Calculated properties

Crystal; Symmetry; System; Theory; Remark; V/N [Å³ per atom]
Ca-Ir-In compound CaIr₂In₉; P6/mmm, no. 191; -; MACE-MPA-0 (machine-learned potential); -; 24.5
lead osmium fluoride PbOsF₆; R3̄m, no. 166; -; DFT-HSE06; -; 14.1
Mo-Ni compound Mo₅Ni₄; I4/mmm, no. 139; -; DFT-PBEsol; -; 13.1
CaCu2O2; I41/amd; -; rigid-ion Morse (force field); doubtful: it relaxed to a cell whose proportions differ from the given one's by over 8%; 11.4
La-Ga-Al-Sn compound La₂GaAl₂Sn; P6̄m2, no. 187; P-6m2 order with 25% unlike pairs; DFT-r2SCAN; -; 25.7
Ir-Ni compound IrNi₇; Fm3̄m, no. 225; +1.5% uniaxial strain along [001]; MACE-MPA-0 (machine-learned potential); -; 11.5
Rh7Sn3; C2/m; +1.5% uniaxial strain along [010]; DFT-PBEsol; -; 15.4
manganese nitride MnN; I4/mmm, no. 139; +1% biaxial strain in the (100) plane; DFT-r2SCAN; -; 9.3